Calculated properties

HSE06-D3(BJ)//r2SCAN+rVV10 run on OH-terminated α-cristobalite SiO2(101) with 4.9 OH nm⁻² as single silanols, reaction O-Ta(NMe2)3(OH)* + H2O → O-Ta(NMe2)2(OH)2* + HNMe2 (co-reactant's ligand exchange; following O-H* + Ta(NMe2)5 → O-Ta(NMe2)4* + HNMe2 and then O-Ta(NMe2)4* + H2O → O-Ta(NMe2)3(OH)* + HNMe2; the grafted Ta is bonded to one O of the surface), 1.63 nm² supercell finished: vacuum-referenced LUMO level of the slab after the step and desorption of any gaseous product = -1.70 eV